Simulation summary

HSEsol run on Ti2CoIn [C2/m], (100) surface, 6.2 Å film finished: calculated bandgap = 0.0 eV
HSE06 run on Ca2YZn3 [P4/mmm] finished: calculated bandgap = 0.0 eV
HSE06 run on Hg4Si3GeS4 [Cm, monoclinic] finished: calculated bandgap = 0.0 eV
r2SCAN run on GdPdSb(10-10) surface [P63mc, hexagonal], 15.8 Å thin film finished: calculated bandgap = 0.0 eV
HISS run on BaNiAuP(100) surface [P4/nmm, tetragonal], 3.9 Å thin film finished: calculated bandgap = 0.7 eV
r2SCAN run on Mg4Au3In(10-10) surface [R-3m, rhombohedral], 5.4 Å thin film finished: calculated bandgap = 0.0 eV
HSE06 run on CaLaYAg(110) surface [P4mm, tetragonal], 12.8 Å thin film finished: calculated bandgap = 0.0 eV
HSE06 run on molybdenum(VI) nitride trichloride [P-1, triclinic], sheet, 1-layer finished: calculated bandgap = 2.8 eV
LDA run on Ti5ZnSb2(101) surface [I4/mcm, tetragonal], 9.2 Å thin film finished: calculated bandgap = 0.0 eV
r2SCAN run on Ca3AuSn3Ge2 [P-62m, hexagonal] finished: calculated bandgap = 0.0 eV
HSE06 run on TiAuCuIn(110) surface [F-43m, cubic], 6.8 Å thin film finished: calculated bandgap = 0.0 eV
LDA run on CrRh3(111) surface [Pm-3m, cubic], 8.6 Å thin film finished: calculated bandgap = 0.0 eV